Computed values

orthorhombic Ni5TbGe3 [#62] / r²SCAN / avg. Bader charge (Tb): 1.61 e / avg. Bader charge (Ni): -0.20 e / avg. Bader charge (Ge): -0.21 e
trigonal FrK2YbP2O8 [#164] / r²SCAN / avg. Bader charge (Fr): 0.90 e / avg. Bader charge (K): 0.87 e / avg. Bader charge (Yb): 2.26 e / avg. Bader charge (P): 3.86 e / avg. Bader charge (O): -1.58 e
trigonal CuCoSb2 [#164] / r²SCAN / avg. Bader charge (Co): -0.24 e / avg. Bader charge (Cu): 0.02 e / avg. Bader charge (Sb): 0.11 e
rhombohedral Al3CoO6 [#146] / r²SCAN+U / avg. Bader charge (Co): 1.52 e / avg. Bader charge (Al): 2.59 e / avg. Bader charge (O): -1.55 e
monoclinic Zn3LaGe2 [#12] / r²SCAN / avg. Bader charge (La): 1.46 e / avg. Bader charge (Zn): 0.09 e / avg. Bader charge (Ge): -0.87 e
tetragonal Ga4Au3IrLa2 [#115] / r²SCAN / avg. Bader charge (La): 1.66 e / avg. Bader charge (Ir): -1.08 e / avg. Bader charge (Au): -1.19 e / avg. Bader charge (Ga): 0.34 e
RbHg2BSe4 [I222] / r²SCAN+rVV10 / avg. Bader charge (Rb): 0.81 e / avg. Bader charge (Hg): 0.37 e / avg. Bader charge (B): 0.84 e / avg. Bader charge (Se): -0.59 e
trigonal GaIn2RbI8 [#147] / r²SCAN+rVV10 / avg. Bader charge (Rb): 0.90 e / avg. Bader charge (In): 1.14 e / avg. Bader charge (Ga): 0.57 e / avg. Bader charge (I): -0.47 e
monoclinic C2H6CdO6 (cadmium formate dihydrate) [#14] / r²SCAN+rVV10 / avg. Bader charge (Cd): 1.43 e / avg. Bader charge (H): 0.46 e / avg. Bader charge (C): 1.69 e / avg. Bader charge (O): -1.26 e
monoclinic C14H14Cl2CuN2O [#4] / r²SCAN+rVV10 / avg. Bader charge (N): -1.31 e / avg. Bader charge (H): 0.15 e / avg. Bader charge (Cu): 1.10 e / avg. Bader charge (C): 0.14 e / avg. Bader charge (O): -1.22 e / avg. Bader charge (Cl): -0.66 e
orthorhombic InNi3 [#59] / r²SCAN / avg. Bader charge (Ni): -0.17 e / avg. Bader charge (In): 0.51 e
Pd2AgGe4 [R-3m] / r²SCAN / avg. Bader charge (Pd): -0.56 e / avg. Bader charge (Ag): -0.05 e / avg. Bader charge (Ge): 0.29 e